Calculated properties

Crystal & Case & Functional & Remark & Result \\
\hline
atomistic model 3 of SiO₂ on the (001) surface of silicon & Si atom (bonded to 2 O at 1.64 Å, 1 N at 1.68 Å and 1 Si at 2.29 Å; bonded to the added N; 0.6 Å into the Si from the interface) at a regular Si-Si bond with added NH (charge 0; 1.2 Å into the Si from the interface) in a stack & HSE06 ΔSCF & atoms' shifts narrowly missed their lab check; one small model of the interface; the frozen core made Si's shifts 12% too large in test molecules & ΔEB(Si 2p) referenced to the mean EB inside the Si without the defect 1.98 eV \\
nitrided SiO₂ on the (0001) and (000-1) faces of 4H-SiC & Si atom (bonded to 4 O at 1.60 to 1.75 Å; 2.5 Å from the defect's centre; 4.6 Å into the amorphous SiO2 from the interface at the Si face (0001) of 4H-SiC) at an O vacancy (charge +2; 5.4 Å into the amorphous SiO2 from the interface at the C face (000-1) of 4H-SiC) in a stack & r²SCAN ΔSCF on HSE06 geometries & atoms' shifts narrowly missed their lab check; one small model of the interface; not converged with the cell's size; the frozen core made Si's shifts 12% too large in test molecules; includes this model's interface dipole & Si 2p binding energy shift with respect to the average in the interior of defect-free 4H-SiC 4.37 eV \\